TlCu3O2 in P2, P = 20 GPa / PET-MAD-S 1.6 (machine-learned potential) (remark: without LO-TO splitting) / highest zone-center phonon 707 cm-1
Hf2Nb3V3S12 in P1 / DFT-HSE06 / formation energy -1.18 eV/atom